DFT results

At the rev-vdW-DF2 level, P<sub>4</sub>SeO<sub>7</sub> (No. 2) shows a first-shell O bond distance (max.) of 1.713 Å.

At the HSE06 hybrid DFT level, Cd2PbSe2Te (P3m1) shows a calculated band gap of 1.4 eV.

According to PET-OMat-S (machine-learned potential), GaAl5As6 (Pmm2) (at 2 GPa) has a volume per atom of 23 Å3/atom.

At the rVV10 level, C4H8N3O4As (P1) (on the lattice of C4H8N3O4P) (remark: doubtful: two programs disagree under rVV10) shows a conduction-band effective mass of 4.96 mₑ.

According to DFT-LDA, Mn<sub>4</sub>SnC<sub>2</sub>As (No. 187) (remark: not the ground state; without LO-TO splitting) has an ω<sub>max</sub>(Γ) of 631 1/cm.

At the mBEEF level, ZrVSi<sub>2</sub>O<sub>7</sub> (No. 5) (alternating spin-up and spin-down (110) planes) shows a largest atomic spin magnetic moment of 2.670 μB.

According to r²SCAN+D3(BJ), HfSn4Se10 (P-3m1) (+1% biaxial strain in the (0001) plane, other dimensions held) has a conduction-band effective mass of 0.49 mₑ.

According to DFT-LDA, Mn<sub>3</sub>Pd<sub>3</sub>Pt<sub>2</sub>Ni<sub>2</sub> (No. 99) has a spin polarization ratio near the Fermi energy of 0.24 % and a largest atomic spin magnetic moment of 3.509 μB.

According to SevenNet-0 (machine-learned potential), Sc<sub>4</sub>PdPt<sub>2</sub>Ga (No. 166) (+0.75% [0001] uniaxial strain) has a volume per atom of 18 Å3/atom.

According to SevenNet-l3i5 (machine-learned potential), CsRb<sub>3</sub>Cd<sub>4</sub>O<sub>2</sub>S<sub>4</sub> (No. 1) has a K<sub>0</sub> of 23 GPa.

At the HSE06+D3 level, CFC-12 (No. 43) (under 1 GPa pressure) shows a calculated E<sub>g</sub> (direct) of 7.568 eV.

According to MACE-MPA-0 (machine-learned potential), Au<sub>4</sub>TeSe<sub>5</sub> (No. 87) has an enthalpy of formation of 0.0 eV per atom.